CoTeBr in P3m1, trigonal by DFT-LDA => calculated minimum direct band gap 0.686 eV
Ag4Ni4Bi in I4/mmm by r²SCAN => atomic volume 16 A^3/atom
BaGeV2O8 in P-3m1 by r²SCAN => GH 39.05 GPa, VRH-averaged elastic modulus E 101.6 GPa, C11 173.2 GPa, C12 89.56 GPa, C13 43.04 GPa
Cd3Be2S3Te2 in I-4m2, tetragonal by GGA-PBEsol (remark: doubtful) => average ε∞ 7.475, orientationally averaged refractive index in the long-wavelength limit 2.734
MnRh2Si in Fm-3m by OFR2 => enthalpy of formation -0.6 eV/atom
Pb2Sn6Se7S in Cm, monoclinic, (010)-plane biaxial strain: -2% by rev-vdW-DF2 => directionally averaged hole effective mass (harmonic mean) 0.114 m_e, E(ε) − E(0) 4.022 meV per atom, average in-plane stress (tensile positive) -1.196 GPa
Sr2Pb4O4BrCl3 in P1, triclinic, under biaxial strain of -3% in the (001) plane, other dimensions fixed by rev-vdW-DF2 => calculated bandgap energy 2.2 eV
ordered LaAs0.8Sb0.2 in I4/mmm, tetragonal, (001)-plane biaxial strain: -0.75% by WC => electronic density of states near the Fermi level (within about 0.2 eV) 0.099 states/eV per atom
CeSF in P6_3/mmc, hexagonal by GGA-PBEsol => a-axis lattice constant 4.051 angstrom, unit-cell edge length c 7.553 angstrom, calculated density 5.915 g/cm^3, mean NN distance 2.561 angstrom; vs experimental value: CeSF (tetragonal PbFCl type, P4/nmm): density = 5.62 g/cm³ (298 K, directly measured, not X-ray)
AuIn2SnBi in P3m1 by r²SCAN => a-axis lattice constant 4.544 angstrom, unit-cell edge length c 7.665 angstrom, calculated density 9.141 g/cm^3, mean NN distance 2.875 angstrom, shortest Sn nearest-neighbour distance 2.960 angstrom, d_max from Sn to its first coordination shell 3.292 angstrom
LaYbH2O4 in Pm, monoclinic, (100)-plane biaxial strain: -1.6% by GGA-PBEsol => atomic volume 11 A^3/atom
Ga4Al4Te3SeS4 in P3m1 by SevenNet-0+D3(BJ) (machine-learned potential) => atomic volume 24 A^3/atom
Rb2LaInO4 in P2/m, monoclinic by r²SCAN => enthalpy of formation -2.3 eV/atom
Hf2MnPt9 in P4/mmm, spins alternating (110) planes by r²SCAN (remark: doubtful: it includes the strain energy of another functional's geometry) => energy difference ΔE with respect to the ferromagnetically initialised state 40.78 meV per Mn atom
NiAgIr6 in P4/mmm, tetragonal, lattice fixed to that of PtAgIr6 by r²SCAN => mean NN distance 2.699 angstrom, mean bond length between the Ni site and its 12 nearest neighbours 2.705 angstrom
rock-salt InSe in Fm-3m, cubic, at p = 1.5 GPa by PET-MAD-S 1.6 (machine-learned potential) => speed of sound (longitudinal, polycrystalline) 3.689 km/s, shear sound speed (polycrystalline) 1.866 km/s, θD from elastic constants 214.2 K; vs experimental value: InSe (hexagonal) at ambient pressure: Debye temperature = 190 K
Zr5NbC2As2 in Amm2, orthorhombic by PET-OMat-S (machine-learned potential) (remark: without LO-TO splitting) => top zone-centre optical mode 595 1/cm
CaTlInPbCl6 in R3, rhombohedral by TASK (remark: doubtful) => directionally averaged hole effective mass (harmonic mean) 5.166 m_e
FePt7Si2 in I4/mmm, tetragonal by MACE-MPA-0 (machine-learned potential) => enthalpy of formation -0.5 eV/atom
MgLa2SnO6 in R-3 by WC => calculated minimum direct band gap 4.162 eV
BaNiF6 in R-3m, rhombohedral, (0001)-plane biaxial strain: +4.5% by DFT-LDA (remark: doubtful) => effective mass of electrons 1.93 m_e
RbVCl6 in C2/m, monoclinic by HSE (remark: doubtful) => effective mass of electrons 2.57 m_e
BeCd5S6 in P3m1, trigonal by SevenNet-l3i5 (machine-learned potential) => C11 52.26 GPa, C12 60.56 GPa, C13 41.91 GPa, C33 106.0 GPa, C44 11.95 GPa
Cr2CoGe in F-43m, cubic by DFT-LDA (remark: doubtful) => total magnetic moment per atom 0.3 μB per atom